Simulation summary

SrAg2S2 (No. 141) | HSE06 | calculated band gap Eg 3.03 eV
Co6Ir2B (P42/m) | r2SCAN | maximum local magnetic moment 2.10 Bohr magnetons | magnetization 1.44 T | magnitude of the spin polarisation P at the Fermi energy 60 % | ferromagnetic stabilization energy relative to the lowest competing magnetic order 70 meV per magnetic atom
YOsO4 (No. 14) | HSE06 | calculated band gap Eg 2.14 eV
BaTi2Se5 (P21/m) | r2SCAN | mean atomic volume 25.6 A^3/atom